revPBE run on AlBN2, atomically thin sheet finished: highest Gamma-point phonon wavenumber of the calculated cell = 1280 cm⁻¹
SevenNet-0 (machine-learned potential) run on ordered LaIn0.5Ga0.5O3 in R-3 finished: highest Gamma-point phonon wavenumber of the calculated cell = 625.2 cm⁻¹